DFT results

Formula	Case	Method	Remark	Result
wurtzite Al0.67Sc0.33N(0001) film sandwiched between two Mo(110) electrodes under short-circuit boundary conditions	8 cation planes thick, ordered alloy with zigzag chains of the rarer cation, bcc Mo strained to fit the film, abrupt single-domain model, with W in place of the metal of the electrode's first plane at its top interface, polarized toward the top interface, at the interface that the polarization points away from	r²SCAN+rVV10	not checked against measurements	d(outermost film cations–first electrode plane) 2.55 Å; out-of-plane buckling of the electrode's atomic layer adjacent to the film 0.29 Å; total Bader charge in the interface-side half of the electrode slab 3.37 e/nm²; mean Bader charge on the outermost nitrogen atoms of the film -2.01 e; maximum height of the film's N atoms above its outermost cation plane 0.86 Å
short-circuited W(110)/ZrO2(001)/W(110) capacitor with a polar Pca2_1 film	8 cation planes thick, bcc W strained to fit the film, abrupt single-domain model, polarization counted from cubic fluorite, with 1/2 O removed and 1/2 F added for each outermost cation at its top interface, polarized away from the top interface, at the interface that the polarization points away from	r²SCAN+rVV10	not checked against measurements	d(outermost film cations–first electrode plane) 2.98 Å; out-of-plane buckling of the electrode's atomic layer adjacent to the film 0.31 Å; total Bader charge in the interface-side half of the electrode slab 1.46 e/nm²; mean Bader charge on the outermost fluorine atoms of the film -0.79 e; mean Bader charge on the outermost oxygen atoms of the film -1.28 e; maximum height of the film's F atoms above its outermost cation plane 1.06 Å
wurtzite GaN (0001) film sandwiched between short-circuited SrO-terminated SrNbO3(001) electrodes	8 cation planes thick, cubic perovskite SrNbO3 strained to fit the film, abrupt single-domain model, at the interface that the polarization points away from	r²SCAN+rVV10	not checked against measurements; an electrode reconstructed	d(outermost film cations–first electrode plane) 3.04 Å; out-of-plane buckling of the electrode's atomic layer adjacent to the film 1.04 Å; total Bader charge in the interface-side half of the electrode slab 4.63 e/nm²; mean Bader charge on the outermost nitrogen atoms of the film -1.66 e; maximum height of the film's N atoms above its outermost cation plane 0.73 Å
a shorted capacitor of tetragonal (P4mm) PbZr0.5Ti0.5O3 (001) between Ir(001) electrodes	17 cation planes thick, ending in PbO, ordered alloy, fcc Ir strained to fit the film, abrupt single-domain model, at the interface that the polarization points toward	r²SCAN+rVV10	not checked against measurements	d(outermost film cations–first electrode plane) 2.64 Å; out-of-plane buckling of the electrode's atomic layer adjacent to the film 0.09 Å; total Bader charge in the interface-side half of the electrode slab -1.43 e/nm²; mean Bader charge on the outermost oxygen atoms of the film -1.21 e; maximum height of the film's O atoms above its outermost cation plane -0.29 Å
metal-ferroelectric-metal stack of (001)-oriented P4mm BaTiO3 and V(001) electrodes at zero bias	17 cation planes thick, ending in BaO, bcc V strained to fit the film, started as one domain, polarity named as it started, at the interface that the polarization points away from	r²SCAN+rVV10	not checked against measurements; the electrode is strained by up to 5.9%; the film split into two opposed domains, so its polarization and field are only means	d(outermost film cations–first electrode plane) 2.59 Å; out-of-plane buckling of the electrode's atomic layer adjacent to the film 0.56 Å; total Bader charge in the interface-side half of the electrode slab 2.21 e/nm²; mean Bader charge on the outermost oxygen atoms of the film -1.30 e; maximum height of the film's O atoms above its outermost cation plane 0.51 Å
a shorted capacitor of polar (Pca21) Hf0.5Zr0.5O2 (001) between Si-ended CoSi2(001) electrodes	8 cation planes thick, ordered alloy, fluorite-type CoSi2 strained to fit the film, abrupt single-domain model, polarization counted from cubic fluorite, with 1/2 O added for each outermost cation at its top interface, polarized away from the top interface, at the interface that the polarization points away from	r²SCAN+rVV10	not checked against measurements; the electrode is strained by up to 5.1%	d(outermost film cations–first electrode plane) 2.94 Å; out-of-plane buckling of the electrode's atomic layer adjacent to the film 0.10 Å; total Bader charge in the interface-side half of the electrode slab 8.47 e/nm²; mean Bader charge on the outermost oxygen atoms of the film -1.49 e; maximum height of the film's O atoms above its outermost cation plane 1.30 Å
short-circuited Ru(0001)/Hf0.5Zr0.5O2(111)/Ru(0001) capacitor with a polar Pca2_1 film	6 cation planes thick, ordered alloy, hcp Ru strained to fit the film, abrupt single-domain model, polarization counted from cubic fluorite, with In in place of all the outermost cations and 1/2 O removed for each outermost cation at its top interface, polarized away from the top interface, at the interface that the polarization points away from	r²SCAN+rVV10	not checked against measurements; the film reconstructed here	d(outermost film cations–first electrode plane) 2.75 Å; out-of-plane buckling of the electrode's atomic layer adjacent to the film 0.14 Å; total Bader charge in the interface-side half of the electrode slab 2.30 e/nm²; mean Bader charge on the outermost oxygen atoms of the film -1.04 e; maximum height of the film's O atoms above its outermost cation plane 1.62 Å
metal-ferroelectric-metal stack of (001)-oriented P4mm PbTiO3 and Rh(001) electrodes at zero bias	16 cation planes thick, ending in TiO2 below and PbO above, fcc Rh strained to fit the film, abrupt single-domain model, polarized toward the top interface, at the interface that the polarization points toward	r²SCAN+rVV10	not checked against measurements	d(outermost film cations–first electrode plane) 2.61 Å; out-of-plane buckling of the electrode's atomic layer adjacent to the film 0.08 Å; total Bader charge in the interface-side half of the electrode slab -1.46 e/nm²; mean Bader charge on the outermost oxygen atoms of the film -1.16 e; maximum height of the film's O atoms above its outermost cation plane -0.49 Å
short-circuited W(110)/HfO2(001)/W(110) capacitor with a polar Pca2_1 film	8 cation planes thick, bcc W strained to fit the film, abrupt single-domain model, polarization counted from cubic fluorite, with 1 O added for each outermost cation at its top interface, polarized away from the top interface, at the interface that the polarization points away from	r²SCAN+rVV10	not checked against measurements	d(outermost film cations–first electrode plane) 3.13 Å; out-of-plane buckling of the electrode's atomic layer adjacent to the film 0.31 Å; total Bader charge in the interface-side half of the electrode slab 10.06 e/nm²; mean Bader charge on the outermost oxygen atoms of the film -1.18 e; maximum height of the film's O atoms above its outermost cation plane 1.87 Å
short-circuited capacitor of (100)-oriented tetragonal ZrO2 (space group P42/nmc) with (0001)-oriented ruthenium electrodes	8 cation planes thick, clamped to the polar phase's lattice, pseudocubic indices, fourfold axis in the plane along the polar phase's long axis, hcp Ru strained to fit the film, abrupt single-domain model, at the wider of its two interfaces	r²SCAN+rVV10	not checked against measurements; the electrode is strained by up to 5.5%; the film's middle turned polar; the film reconstructed here	d(outermost film cations–first electrode plane) 2.95 Å; out-of-plane buckling of the electrode's atomic layer adjacent to the film 0.24 Å; total Bader charge in the interface-side half of the electrode slab 0.52 e/nm²; mean Bader charge on the outermost oxygen atoms of the film -1.21 e; maximum height of the film's O atoms above its outermost cation plane 1.11 Å
MFM capacitor at 0 V (ferroelectric: Pca21 Hf0.5Zr0.5O2 (001), both electrodes: Nb (001))	8 cation planes thick, ordered alloy, bcc Nb strained to fit the film, abrupt single-domain model, polarization counted from cubic fluorite, at the interface that the polarization points away from	r²SCAN+rVV10	not checked against measurements	d(outermost film cations–first electrode plane) 2.76 Å; out-of-plane buckling of the electrode's atomic layer adjacent to the film 0.17 Å; total Bader charge in the interface-side half of the electrode slab 3.83 e/nm²; mean Bader charge on the outermost oxygen atoms of the film -1.34 e; maximum height of the film's O atoms above its outermost cation plane 1.33 Å
a shorted capacitor of tetragonal (P4mm) PbTiO3 (001) between Au(001) electrodes	17 cation planes thick, ending in PbO, fcc Au strained to fit the film, abrupt single-domain model, at the interface that the polarization points toward	r²SCAN+rVV10	not checked against measurements; the electrode is strained by up to 5.7%	d(outermost film cations–first electrode plane) 2.78 Å; out-of-plane buckling of the electrode's atomic layer adjacent to the film 0.05 Å; total Bader charge in the interface-side half of the electrode slab -1.73 e/nm²; mean Bader charge on the outermost oxygen atoms of the film -1.18 e; maximum height of the film's O atoms above its outermost cation plane -0.33 Å